Formula & Case & Functional & Remark & CBM depth below vacuum [eV] \\
\hline
S$_{3}$SeW$_{2}$ & two-dimensional (2D) nanosheet, ε$_{biax}$ = +0.75% in plane & HSE06 & doubtful & 3.41 \\